Calculated properties

Calculations on Sc2Ir2B [P4/mbm, #127] with r²SCAN yield a net magnetic moment μ of 0.00 Bohr magnetons per atom.

Calculations on Cu6InP3 [P3m1, #156] with r²SCAN+rVV10 yield a net magnetic moment μ of 0.00 Bohr magnetons per atom.

Calculations on Ti17MnO3 [R3m, #160] with r²SCAN yield a net magnetic moment μ of 0.00 Bohr magnetons per atom.

With r²SCAN, we obtain for Ba3Ge2 [R-3, #148] (remark: the magnetic order is undecided) a net magnetic moment μ of 0.05 Bohr magnetons per atom.

Calculations on Sn3GeS4 [R3, #146] with r²SCAN+rVV10 yield a net magnetic moment μ of 0.00 Bohr magnetons per atom.

With r²SCAN+rVV10, we obtain for Co2O2(TeO3) [C2/c, #15] a net magnetic moment μ of 0.00 Bohr magnetons per atom.

Calculations on Tm2S3 [P6_3/mcm, #193] with r²SCAN (remark: 4f moments left out) yield a net magnetic moment μ of 0.00 Bohr magnetons per atom.

Calculations on Zn3In2N4 [P6_3/mmc, #194] with r²SCAN yield a net magnetic moment μ of 0.00 Bohr magnetons per atom.

Calculations on Nd2Tb4O8(O2) [P2/m, #10] with r²SCAN (remark: 4f moments left out) yield a net magnetic moment μ of 0.00 Bohr magnetons per atom.

Calculations on SrNb [P-3m1] with r²SCAN (remark: the magnetic order is undecided) yield a net magnetic moment μ of 0.01 Bohr magnetons per atom.

With r²SCAN+rVV10, we obtain for Al2GeSb2 [Pmm2] a net magnetic moment μ of 0.00 Bohr magnetons per atom.

Calculations on V5Mn2Zn3 [Pmma, #51] with r²SCAN (remark: the magnetic order is undecided) yield a net magnetic moment μ of 0.09 Bohr magnetons per atom.